Simulation summary

HfZr2IrCu2Al3 [Amm2, no. 38] / r2SCAN meta-GGA / C11: 201 GPa / C12: 124 GPa / C13: 115 GPa / C22: 227 GPa / C23: 91.6 GPa / C33: 227 GPa
Cd2CP2O6Cl2·5H2O [P-1, no. 2] / r²SCAN+rVV10 / C45: 0.4 GPa / C46: 0.3 GPa / C56: -0.9 GPa